Ru(C6H6)(chd) adsorbed on Ru(0001) precovered with 3.8 CO per nm², 1.59 nm² cell, chd: 1,3-cyclohexadiene by rev-vdW-DF2 → shortest interfacial C–Ru bond, adsorbate C to surface Ru 2.23 Å, r$_{max}$(Ru–C), adsorbate-internal bonds 2.32 Å, largest C-C bond length inside the adsorbate 1.54 Å
CH2 adsorbed on bare RuAl(110), coverage 1.00 per nm², intact by vdW-DF2 → closest bonding distance of adsorbate C to surface Ru 2.12 Å